DFT results

Compound & Symmetry & Case & Theory & Remark & Result \\
\hline
Al$_7$Cu$_4$BiO$_{16}$ & P2/m & - & r²SCAN+U & - & modulus of rigidity (G) 84 GPa; Young's modulus 219 GPa \\
Fe8Co2Ge & C2/m & - & r2SCAN & - & ΔE for the lowest-energy site swap of two unlike atoms -0.56 eV \\
SnZn$_2$O$_4$ & P4$_1$22 & - & G0W0 with the Bethe-Salpeter equation (from r²SCAN) & - & theoretical G0W0+BSE optical gap 3.51 eV; lowest direct exciton energy (G0W0+BSE) 3.52 eV; theoretical exciton binding energy included in the optical gap 0.20 eV \\
Ca2SiO4 & Pbam & - & HSE06 & - & minimum direct CB1–CB2 splitting near the CBM (HSE06, up to 5 eV) 1.06 eV \\
Co$_3$Mg$_2$Si(10$\bar{1}$1) surface & P6$_3$/mmc & - & r2SCAN & - & WF 3.7 eV \\
LuBiO4 & P4/nbm & interstitial S & the study of a defect (r²SCAN, against HSE06's band edges) & - & defect formation energy for a midgap Fermi level, minimized over the allowed atomic chemical potentials 1.48 eV; interstitial formation energy at mid-gap (elemental reference) -4.84 eV \\
InGd$_3$O$_6$ & R$\bar{3}$ & - & r2SCAN & - & density 7.53 g/cm3; formation energy ΔE$_{cp}$ relative to the most competing phases 8 meV/atom; atomization energy per atom 6.40 eV per atom \\
B33 PtZr & - & temperature: 1200 & PET-MAD, by classical dynamics & - & mean α$_L$ (300–1200 K) from uMLIP molecular dynamics 9.6 ×10⁻⁶ K⁻¹ \\
Ca3MgTe4 & R-3m & - & r²SCAN+U ΔSCF, scaled to measurement & - & estimated E$_{abs}$ (Ce³⁺, lowest 4f→5d) 2.51 eV \\
thortveitite-type Sc$_2$Ge$_2$O$_7$ & C2/m & - & HSEsol & - & theoretical smallest direct band-gap energy E$_g$,dir 6.46 eV; density 4.30 g/cm3; formation energy ΔE$_{cp}$ relative to the most competing phases 17 meV/atom \\
Ti$_4$YN$_5$ & I4/m & - & r2SCAN & - & modulus of rigidity (G) 161 GPa; Young's modulus 397 GPa \\
Hf15TcO32 & Cm & - & r2SCAN & - & E$_f$ -3.5 eV per atom \\
InNi$_4$Zr & F$\bar{4}$3m & - & r2SCAN & - & current spin polarisation (positive for majority spin) 13 %; minimum directional plasma frequency 3.13 eV; free-carrier plasma frequency along the direction where it is highest 3.13 eV; resistivity × mean free path (ρλ) 13.9 10⁻¹⁶ Ω m²; minimum ρλ over the transport axes 13.9 10⁻¹⁶ Ω m²; resistivity × electron MFP, worst axis 13.9 10⁻¹⁶ Ω m² \\
Ni$_2$Co$_3$ & R$\bar{3}$m & - & r2SCAN & - & bulk modulus 218 GPa \\
CaS$_3$(221) surface & P$\bar{4}$2$_1$m & - & r2SCAN & may be polar & surface energy per unit area 0.3 J/m2 \\
Ag2CdGeTe2Se2 & C2 & (11-1) surface & r2SCAN & - & surface energy per unit area 0.2 J/m2 \\